Computed values

methylated silica glass (SiCOH) with three Si atoms for every two methyl groups (simulation cell Si27C18O45H54), reaction Si-O + NH3 → Si-NH2 + H-O of one molecule with one Si-O bond, after reaction at a single site chosen for low TS energy (bond length 1.64 Å, attacked Si bound to 3 O and 1 C, leaving O bound to 2 Si at 130° to the reacting bond) by r2SCAN+rVV10 (remark: the glass is a bond-switching model) -> Bader charge on Si at the site of attack 3.12 e, leaving O Bader charge -1.51 e, net Bader charge on the reacting molecule's N -1.59 e, Bader charge of the transferred hydrogen 0.66 e
hydrogenated a-SiCN containing 39 atom % H (Si36N22C28H54 supercell), reaction Si-C + H2O → Si-OH + H-C of one molecule with one Si-C bond, at one 1.91 Å bond picked for a low transition state, with the attacked Si bonded to 1 N and 3 C, and the leaving C to 4 Si at angles of 99°, 102° and 108° to the bond, at the transition state by r2SCAN+rVV10 (remark: the glass is a bond-switching model; other bonds change too; the highest of 3 saddles) -> Bader charge on Si at the site of attack 2.87 e, leaving C Bader charge -2.64 e, net Bader charge on the reacting molecule's O -1.41 e, Bader charge of the transferred hydrogen 0.59 e